Simulation summary

* InSbO3 (R3m): PBEsol lowest ω_opt(Γ) (< 0 if imaginary) 128.7 cm^-1, average high-frequency dielectric constant 4.475, long-wavelength index of refraction (isotropic average) 2.115, optical anisotropy Δn (n_e − n_o) -0.077
* Sc5Ga3 (C2/m), Al_{Ga} (site 2 of 2), 1 out of 12: HSE06 average DOS within approximately ±0.4 eV of the Fermi level 0.543 states/eV per atom
* Hf3Mn2Fe (P4/mmm), (101)-oriented surface, 11.8 Å thick layer: PBEsol average DOS within approximately ±0.2 eV of the Fermi level 0.881 states/eV per atom, near-E_F spin polarization -15.20 %, largest atomic spin magnetic moment 3.692 Bohr magnetons
* Mg4Zn3Cd3Se8Te2 (Cm): PBEsol enthalpy of formation -0.7 eV atom⁻¹